Calculated properties

crystal & space group & theory & density-of-states mass of conduction electrons [m_0] & Nc at room temperature [cm^-3] & hole mass [m_0] & hole DOS mass mdh [m_0] & effective density of states in the valence band at room temperature [cm^-3] \\
\hline
GaTi4S8 & F-43m & HSE06 & 1.2 & 3.4e+19 & 2.1 & 2.0 & 7e+19 \\